crystal, space group, case, theory, calculated widest band gap in the vicinity of the Fermi level [eV], calculated highest occupied to lowest unoccupied eigenvalue gap [eV]
YGa2AlN4, "Pmm2, #25", "neutral Al(Y) defect, periodic cell with 32 atoms", hybrid DFT (HSE06), 2.932, 2.932